When an Ag(001) slab (12.4 Å film) is calculated with SCC-DFTB (tight binding), the surface energy is 1.2 J/m2. When Ag (Fm-3m) is measured, the mean surface energy is 1.14 J/m² (crystal-vapor).

We ran DFT-LDA on an ultrathin sheet of rhombohedral CrBr$_{3}$ (2 layers) and found that its ionization energy is 6.3 eV.

We ran PW91 on NiO (R-3m, no. 166) and found that its largest spin moment on one atom is 1.352 μB. Measurements on it find an ordered moment of 2 μB (rhombohedral, for Ni, neutron diffraction).

We ran GGA-PBE on a neutral missing Si atom (VSi) (site 3 of 4) in ordered Si$_{0.5}$Ge$_{0.125}$Sn$_{0.375}$ (R3m, no. 160) (32-atom cell, from the pure elements) and found that its defect formation energy is 1.3 eV.